reaction Mo((CH3)3CN)2Cl2* → Mo((CH3)3CN)2Cl* + Cl* on Mo(110) precovered with 9.1 NH per nm², 1.75 nm² cell | harmonic transition-state theory on r2SCAN+rVV10//rev-vdW-DF2 (remark: the same calculation in rev-vdW-DF2 missed its lab check on clean surfaces' barriers; the layer has a lower arrangement that the search missed; the barrier may be far too high, as the path may not begin at the reactant's lowest pose; no saddle was found on the path; may be too fast, as any rise to the separated fragments isn't counted) | log10 of the reaction probability per collision from the gas (300 °C, if the layer doesn't block it): 0.0